Computed values

[r2SCAN] Zn2Pd4Mg3 [P-3m1, No. 164]: bulk resistivity at room temperature = 9.1 micro-ohm cm